[DD-PBE0 on HSE06 geometries] BN (space group F-43m), interstitial N, charge 0, spin 1/2, about D2 symmetry, nucleus: B with 4 N at 1.56 to 1.59 Å, 2.84 Å from the atom with the most spin, mean of 4 alike: isotropic ¹¹B hyperfine coupling constant = 0.64 MHz, b(¹¹B) (A∥ = a + 2b) = 0.82 MHz, ¹¹B quadrupolar coupling constant C_Q = -0.11 MHz, net spin within the atom's Voronoi cell = 0.000 electrons
[HSE06] c-silicon, complex formed by a substitutional S impurity and a substitutional B impurity (SSi–BSi), charge 0, spin 1/2, about C3v symmetry, nucleus: B with 3 Si at 2.02 Å, part of the defect and with the most spin (remark: probably depends on the cell's size; in a test radical the isotropic part was over 25% off the all-electron value): isotropic ¹¹B hyperfine coupling constant = 28.2 MHz, b(¹¹B) (A∥ = a + 2b) = 14.8 MHz
[HSE06] alpha-quartz silica (space group No. 154), complex formed by B substituting for Si and As substituting for Si (BSi–AsSi), charge -1, spin 1/2, about C1 symmetry, nucleus: B with 4 O at 1.45 to 1.49 Å, part of the defect, 2.9 Å from the atom with the most spin (remark: this charge is never the stable one; in a test radical the isotropic part was over 25% off the all-electron value): isotropic ¹¹B hyperfine coupling constant = -7.44 MHz, b(¹¹B) (A∥ = a + 2b) = 1.82 MHz
[DD-PBE0 on HSE06 geometries] 4H-SiC (space group P63mc), B on Si's site next to interstitial H, 4H polytype, charge -1, spin 1/2, on the hexagonal site of Si, about C3v symmetry, nucleus: B with 3 C at 1.66 to 1.67 Å and 1 H at 1.71 Å, part of the defect and with the most spin: isotropic ¹¹B hyperfine coupling constant = 47.7 MHz, b(¹¹B) (A∥ = a + 2b) = 23.2 MHz, ¹¹B quadrupolar coupling constant C_Q = 1.66 MHz, net spin within the atom's Voronoi cell = 0.316 electrons
[DD-PBE0 on HSE06 geometries] beta-silicon nitride, complex formed by C substituting for N and B substituting for Si (CN–BSi), charge -1, spin 1/2, on the N site with 3 Si at a mean 1.73 Å, about Cs symmetry, nucleus: B with 3 N at 1.62 Å and 1 C at 1.64 Å, part of the defect, 1.64 Å from the atom with the most spin: isotropic ¹¹B hyperfine coupling constant = -24.7 MHz, b(¹¹B) (A∥ = a + 2b) = 1.45 MHz, ¹¹B quadrupolar coupling constant C_Q = -1.12 MHz, net spin within the atom's Voronoi cell = -0.003 electrons
[r2SCAN on HSE06 geometries] zinc-blende SiGe (space group F-43m), interstitial B, an ordered alloy, charge 0, spin 1/2, about Cs symmetry, nucleus: B with 2 Si at 1.95 to 1.96 Å and 1 Ge at 1.98 Å, part of the defect, 1.98 Å from the atom with the most spin (remark: this charge is never the stable one; rough, as it's sensitive to the k-mesh; in a test radical the isotropic part was over 25% off the all-electron value): isotropic ¹¹B hyperfine coupling constant = 5.12 MHz, b(¹¹B) (A∥ = a + 2b) = 1.66 MHz
[r2SCAN on HSE06 geometries] wurtzite gallium nitride, complex formed by a N self-interstitial and B substituting for Ga (N_i–B_Ga), charge 0, spin 1/2, about Cs symmetry, nucleus: B with 4 N at 1.50 to 1.65 Å, part of the defect, 1.5 Å from the atom with the most spin (remark: in a test radical the isotropic part was over 25% off the all-electron value): isotropic ¹¹B hyperfine coupling constant = -21.7 MHz, b(¹¹B) (A∥ = a + 2b) = 2.51 MHz
[PBEsol on HSE06 geometries] w-aluminum nitride, B substituting for Al (BAl), charge +1, spin 1/2, about Cs symmetry, nucleus: B with 3 N at 1.53 Å, part of the defect, 2.7 Å from the atom with the most spin: isotropic ¹¹B hyperfine coupling constant = 1.81 MHz, b(¹¹B) (A∥ = a + 2b) = 0.64 MHz, ¹¹B quadrupolar coupling constant C_Q = 3.42 MHz, net spin within the atom's Voronoi cell = 0.003 electrons
[r2SCAN on HSE06 geometries] sinoite (disilicon dinitride oxide), complex formed by interstitial H and B substituting for Si (H_i–B_Si), charge +1, spin 1/2, about C1 symmetry, nucleus: B with 1 O at 1.43 Å and 3 N at 1.52 to 1.70 Å, part of the defect, 1.64 Å from the atom with the most spin (remark: in a test radical the isotropic part was over 25% off the all-electron value): isotropic ¹¹B hyperfine coupling constant = -16.9 MHz, b(¹¹B) (A∥ = a + 2b) = 1.45 MHz